DFT results

compound  space group  system  method  result
ullmannite (NiSbS)  -  -  GGA-PBEsol  formation energy -0.41 eV per atom
YScPt(10-10)  P-62m  t_film = 6.1 Å  r2SCAN+SOC  density of states within about 0.2 eV of the Fermi level 1.309 states/eV per atom
Co4NiCu2(11-20)  R-3m  t_film = 3.7 Å  GGA-PBEsol  mean distance to the nearest neighbour 2.320 Å; distance between the film's outermost nuclei 2.424 Å; shortest distance between two atoms 2.216 Å
KNaCd2Sb2(11-20)  P-3m1  t_film = 4.8 Å  HSE  calculated smallest direct gap 1.358 eV
Co4Pt3Ni(010)  Immm  t_film = 3.7 Å  r²SCAN  work function 4.97 eV
MoPd6Zn  P4/mmm  neutral molybdenum vacancy, 32-atom host supercell, chemical potentials taken from the elemental phases  PET-OMat-S (machine-learned potential)  formation energy 1.22 eV
Y6PdBi2(10-10)  P-62m  t_film = 14.5 Å  HSE  calculated band gap 0.00 eV
LiAg3Cl4  I-42m  -  HSE  calculated band gap 3.43 eV
tetragonal perovskite CsSrCl3(100)  -  t_film = 3.9 Å  HSE  mean distance to the nearest neighbour 2.913 Å; distance between the film's outermost nuclei 2.429 Å; shortest distance between two atoms 2.738 Å
La2Ni4P3(100)  I-4m2  t_film = 5.9 Å  MACE-MPA-0 (machine-learned potential)  surface energy 1.34 J/m²
Mg2MnGaN4  Pmn21  -  HISS  net magnetic moment 0.25 μB per atom
SrRh2SiGe  P4/nmm  -  PET-OMat-S (machine-learned potential)  elastic constant C44 50.65 GPa; Poisson's ratio (Hill average) 0.325; longitudinal speed of sound in a polycrystal 4.869 km/s; transverse speed of sound in a polycrystal 2.478 km/s; elastic Debye temperature 312.8 K